The (001) surface of Bi2OSe2 in P4/nmm was studied in HSE06, as a correction to r2SCAN+rVV10, where its ionisation energy by HSE06 equals 5.44 eV and its electron affinity by HSE06 at the most stable face equals 4.43 eV.

NdNiSb in F-43m was studied in HSE06 (remark: 4f levels left out), where its calculated band gap equals 0.53 eV.

ordered GeTe₀.₂₅S₀.₇₅ in Pmn2₁, #31 was studied in G0W0 from r2SCAN, where its calculated band gap by G0W0 equals 1.00 eV.

Within r²SCAN, NiGaAlO4 in P4122 is found to have a volume of 9.6 Å³ per atom.

The (021) surface of HfTa2C in Cmmm was studied in r2SCAN+rVV10, where its work function equals 4.44 eV.

Within r2SCAN, against HSE06's band edges, a Zn substitutional on Ga (Zn_Ga) in ordered GaAl₂O₅ in Pnnm, #58 is found to have a defect's acceptor level, above the valence-band top of 2.25 eV, a defect's deepest level, from the nearer band edge of 2.25 eV, a peak of the defect's emission of 1.68 eV and a defect's classical barrier to capture of 0.41 eV.

Within r2SCAN+rVV10, the (01-18) surface of ZrTa2C2 in R-3m is found to have a work function of 3.62 eV.

Hg₇MgSe₃₂Zn₂₄ in Cm, #8 was studied in HSEsol, where its calculated band gap equals 1.72 eV.